First-principles data

[r²SCAN] orthorhombic InNiCa [Pnma, no. 62]: nickel 3d occupation number per atom = 9.0, EF-referenced center of mass of the occupied Ni 3d partial DOS = -1.37 eV, indium 5s occupation number per atom = 1.4, EF-referenced center of mass of the occupied In 5s partial DOS = -5.66 eV, indium 5p occupation number per atom = 2.7, EF-referenced center of mass of the occupied In 5p partial DOS = -2.32 eV
[r2SCAN+U+rVV10] trigonal Co2Tl3LiCl8 [P-3m1, no. 164]: size of the spin moment per cobalt atom with spin-orbit interaction included = 2.56 μ_B
[r2SCAN + SOC] trigonal Pt2AgS3 [P-3m1, no. 164]: band gap Eg including spin-orbit coupling (r2SCAN) = 0.43 eV
[r²SCAN] MnRhTiS4 [Cm]: Mn 3d partial density of states at the Fermi level per eV per Mn atom = 0.21, Rh 4d partial density of states at the Fermi level per eV per Rh atom = 0.51, Ti 3d partial density of states at the Fermi level per eV per Ti atom = 0.53, S 3p partial density of states at the Fermi level per eV per S atom = 0.12
[r²SCAN] monoclinic Ga2Au8Cr [C2/m, no. 12]: heat of formation = -0.1 eV/atom
[r²SCAN] tetragonal InPt6Ge [P4/mmm, no. 123]: DOS at EF with SOC = 0.43 per eV per atom
[r²SCAN] Ga3Al [Imm2]: ħω_p = 11.97 eV, Fermi velocity vF (rms) = 15.8 ×10⁵ m/s, product of resistivity and mean free path = 5.63 ×10⁻¹⁶ Ω m², smallest principal plasma frequency = 11.45 eV, max. plasma freq. = 12.71 eV, best-axis ρλ = 5.09 ×10⁻¹⁶ Ω m²
[r²SCAN] triclinic Ga2FeSe3S [P1, no. 1]: mean Bader effective charge QB of Fe = 1.00 e, mean Bader effective charge QB of Ga = 1.13 e, mean Bader effective charge QB of Se = -0.77 e, mean Bader effective charge QB of S = -0.93 e
[r²SCAN] tetragonal BiAl2La5 [I4/mcm, no. 140]: mean Bader effective charge QB of La = 0.97 e, mean Bader effective charge QB of Al = -1.53 e, mean Bader effective charge QB of Bi = -1.77 e
[r²SCAN] tetragonal GaPt5Y2 [I4mm, no. 107]: real part of the dielectric function at 633 nm = -0.09, imaginary relative permittivity (2nk) at 633 nm = 30
[r2SCAN+rVV10] monoclinic La5Te6 [C2/m, no. 12]: ħω_p = 3.27 eV, Fermi velocity vF (rms) = 5.31 ×10⁵ m/s, product of resistivity and mean free path = 25.2 ×10⁻¹⁶ Ω m², smallest principal plasma frequency = 2.99 eV, max. plasma freq. = 3.59 eV, best-axis ρλ = 21.1 ×10⁻¹⁶ Ω m²
[r²SCAN] hexagonal IrNiTi [P6_3/mmc, no. 194]: single-crystal elastic constant C11 = 410 GPa, single-crystal elastic constant C12 = 205 GPa, single-crystal elastic constant C13 = 135 GPa, single-crystal elastic constant C33 = 488 GPa, single-crystal elastic constant C44 = 90.0 GPa
[r2SCAN+U] monoclinic Ag2Mn2FeP3O12 [C2, no. 5]: single-crystal elastic constant C44 = 39.9 GPa, single-crystal elastic constant C55 = 53.8 GPa, single-crystal elastic constant C66 = 31.4 GPa, single-crystal elastic constant C15 = 14.8 GPa, single-crystal elastic constant C25 = 7.9 GPa, single-crystal elastic constant C35 = -1.7 GPa
[r²SCAN] trigonal CoZnSr2O2S2 [P3m1, no. 156]: minimum cobalt–oxygen bond distance d_min = 1.85 Å, minimum zinc–oxygen bond distance d_min = 1.88 Å, minimum cobalt–sulfur bond distance d_min = 2.37 Å, minimum strontium–oxygen bond distance d_min = 2.39 Å, minimum zinc–sulfur bond distance d_min = 2.42 Å
[r²SCAN] EuZnSi [P63/mmc]: principal EFG component Vzz at the Eu site = -1.07 ×10²¹ V/m², η of the EFG at Eu = 0.00, unsigned quadrupole coupling constant (QCC) of Eu = 23.3 MHz, maximum europium nuclear quadrupole resonance (NQR) frequency = 7.00 MHz, principal EFG component Vzz at the Zn site = 8.90 ×10²¹ V/m², η of the EFG at Zn = 0.00
[r²SCAN] monoclinic NbZr3Hf2N6 [C2/m, no. 12]: ħω_p = 5.86 eV, Fermi velocity vF (rms) = 7.14 ×10⁵ m/s, product of resistivity and mean free path = 11.1 ×10⁻¹⁶ Ω m², smallest principal plasma frequency = 5.27 eV, max. plasma freq. = 6.49 eV, best-axis ρλ = 9.54 ×10⁻¹⁶ Ω m²
[r²SCAN] monoclinic PtNiSi2 [P2_1/m, no. 11]: imaginary part of the interband dielectric function at 3 eV = 15, imaginary part of the interband dielectric function at 5 eV = 12
[r²SCAN] monoclinic Au5Pt [C2/m, no. 12]: (ρλ)_max (worst transport axis) = 11.0 ×10⁻¹⁶ Ω m²
[r2SCAN+U] β-chromium(II) pyrophosphate: ratio of bulk to shear moduli (K/G) = 2.11, longitudinal wave speed cL = 6.65 km s⁻¹, speed of sound (transverse waves) = 3.58 km s⁻¹, Debye velocity = 4.00 km s⁻¹, θD = 524 K, κph,min = 1.5 W m-1 K-1
[r²SCAN] tetragonal Pt7MgSr2P3 [I-4m2, no. 119]: imaginary part of the interband dielectric function at 3 eV = 12, imaginary part of the interband dielectric function at 5 eV = 6.2
[r²SCAN] orthorhombic Ru2YCP [Cmcm, no. 63]: heat of formation = -0.8 eV/atom
[r²SCAN] orthorhombic SnLa4GeO [Cmcm, no. 63]: DOS at EF with SOC = 0.72 per eV per atom
[r2SCAN shifted to the HSE06 gap] Na2Al2Si3O10·2H2O [Fdd2]: long-wavelength limit of the optical refractive index n∞ = 1.47, electronic part of the relative permittivity (εel) = 2.17, refractive index at a wavelength of 589 nm = 1.48, birefringence in the long-wavelength limit = 0.007, optical anisotropy Δn (589 nm) = 0.007, Abbe's number = 79 [lab value: refractive index 1.49 (natrolite, at 589 nm, single value), size of the birefringence 0.013 (natrolite, at 589 nm)]
[r²SCAN] trigonal CrLaPoO6 [P-31c, no. 163]: θCW = -410 K
[r²SCAN] LaYCo4 [Pmmm]: fractional change in magnetic moment per fractional change in volume = 0.89, bulk modulus = 93.3 GPa
[r²SCAN] Y3Au2In [P4/mmm]: modulus of elasticity in shear = 33.6 GPa, Young's modulus = 88.7 GPa, Poisson ratio (ν) = 0.32, crystal density = 8.86 g/cm^3, bulk modulus = 81.1 GPa, universal anisotropy index A^U = 0.31
[r²SCAN] monoclinic W5V2 [C2/m, no. 12]: V 3d partial density of states at the Fermi level per eV per V atom = 0.51, W 5d partial density of states at the Fermi level per eV per W atom = 0.26
[r2SCAN+U] orthorhombic CeCs2Cl5 [Pnma, no. 62]: computed bandgap = 2.0 eV
[r²SCAN] MgAg6Au5 [C2/m]: unscreened Drude plasma energy = 7.19 eV, minimum principal-axis bare plasma energy ħω_p,min = 6.86 eV, localized surface plasmon resonance quality factor −ε1/ε2 at 633 nm = 4.7, percentage of solar radiation absorbed by an opaque slab = 16 %, light transmittance τv of a 10 nm layer = 56 %, spectral width of the indefinite-permittivity range = 0.00 eV
[r2SCAN shifted to the HSE06 gap] orthorhombic Ca3O6S [Cmc2_1, no. 36]: absorption threshold for vertical transitions at α = 1 μm⁻¹ = 5.17 eV, computed absorption onset energy minus bandgap = 0.78 eV, absorption threshold for vertical transitions at α = 10 μm⁻¹ = 6.43 eV, direct-transition absorption coefficient α(589 nm) = 0.00 per μm, ideal solar cell efficiency for a 0.5 μm thick absorber with direct absorption only = 0.0 %
[r2SCAN+rVV10] monoclinic Sn3BiTe6 [P2_1/m, no. 11]: bismuth 6s occupation number per atom = 2.0, EF-referenced center of mass of the occupied Bi 6s partial DOS = -10.97 eV, bismuth 6p occupation number per atom = 2.6, tin 5s occupation number per atom = 1.7, EF-referenced center of mass of the occupied Sn 5s partial DOS = -6.85 eV, tin 5p occupation number per atom = 2.1
[r²SCAN] tetragonal Au2SrF8 [I422, no. 97]: effective mass of holes in the a–b plane = 3.5 m_e, c-axis hole effective mass = 6.2 m_e